Computed values

PBEsol predicts that the zirconium adatom on the silicon/zirconium-terminated (001) face of C49-type ZrSi$_{2}$ (ideal bulk-truncated surface) (remark: the same calculation in r2SCAN missed its lab check on pure metals' adatoms; its lowest form is Zr on Si's site plus Si adatom; a lower path may exist; uses lower magnetic states in which it wasn't relaxed; this ideal face wouldn't be stable in equilibrium) has a saddle-point energy for migration across [100] relative to the path's lowest metastable state of 3.24 eV and a height of the saddle point above the unreconstructed defect for motion across [100] of 3.27 eV.
r2SCAN gives a vacant Al site (VAl) in NiAl$_{3}$ in Pnma (remark: this method missed its lab check on diffusion in compounds) a diffusion barrier along [001] with the lowest metastable state along the pathway as the energy zero of 0.36 eV.
PBEsol gives the Zr adatom on (110)-oriented L12 Zr$_{3}$Al with a mixed Al/Zr outermost layer (ideal bulk truncation, energetically most favorable termination) (remark: the same calculation in r2SCAN missed its lab check on pure metals' adatoms; its lowest form is Zr on Al's site plus Al adatom; this ideal face wouldn't be stable in equilibrium) a saddle-point energy for migration across [001] relative to the path's lowest metastable state of 0.44 eV.
PBEsol predicts that an Al interstitial (Al$_{i}$) in Al$_{3}$Ni$_{5}$ in Cmmm (with b the longer of the a and b axes) (remark: the same calculation in r2SCAN missed its lab check on diffusion in compounds; its lowest form is Al on Ni's site plus Ni interstitial; a lower path may exist) has an activation energy for b-axis migration, measured from the lowest-lying metastable configuration on the path of 0.47 eV, an E$_{sp}$ − E$_{unrec}$ (∥ b), saddle point minus unreconstructed defect of 1.08 eV, an E$_{m}$ along c of 1.52 eV, an E$_{a}$ of diffusion along [001], formation energy included, stoichiometric material at 300 °C of 5.46 eV, a diffusion barrier along [001] with the lowest metastable state along the pathway as the energy zero of 0.47 eV and a saddle-point energy relative to the unreconstructed defect, along c of 1.08 eV.